formula & system & method & on-site force constant of Si along the softest direction [eV/Å²] & Si self-force constant in the principal direction of intermediate stiffness [eV/Å²] & on-site force constant of Si along the stiffest direction [eV/Å²] \\
\hline
hexagonal indium(III) nitride & silicon atom occupying an indium lattice site, charge state +1 & HSE06 & 24.4 & 24.4 & 24.5 \\